Computed values

titanium disilicide (Fddd), C54 phase, b < a < c, (011)[0-11] shear, all other stress components relaxed / r²SCAN / minimum Si–Si distance at maximum stress among atoms that are neighbors in the unstrained crystal: 2.55 Å / length of the longest original Si–Si bond at the stress maximum: 2.82 Å / d_min(Ti–Si) at peak stress (neighbor pairs of the unstrained lattice): 2.57 Å / maximum Ti–Si bond length at peak stress (bonds as defined in the unstrained crystal): 2.83 Å
silicon (Fd-3m), ordered alloy with B substituting for 1 of 16 Si atoms, neutral Si15B supercell, space group F-43m, (111)[11-2] shear, all other stress components relaxed / r²SCAN / minimum Si–Si distance at maximum stress among atoms that are neighbors in the unstrained crystal: 2.3 Å / length of the longest original Si–Si bond at the stress maximum: 2.55 Å / d_min(Si–B) at peak stress (neighbor pairs of the unstrained lattice): 2.05 Å / maximum Si–B bond length at peak stress (bonds as defined in the unstrained crystal): 2.15 Å
tungsten disilicide (I4/mmm), C11b phase, under uniaxial compressive stress along [100] / r²SCAN (remark: past the first instability in r2SCAN) / minimum Si–Si distance at maximum stress among atoms that are neighbors in the unstrained crystal: 2.57 Å / length of the longest original Si–Si bond at the stress maximum: 2.68 Å / d_min(W–Si) at peak stress (neighbor pairs of the unstrained lattice): 2.56 Å / maximum W–Si bond length at peak stress (bonds as defined in the unstrained crystal): 2.69 Å